Crystal	Space group	Theory	ΔH_f [eV atom⁻¹]
AuPdCs2F6	Fm-3m	PET-MAD-S 1.6 (machine-learned potential)	-2.01